{"compound": "CsLaSeTe", "space_group": "R3m, No. 160", "method": "PBEsol", "θD from the mean sound velocity [K]": 175.7}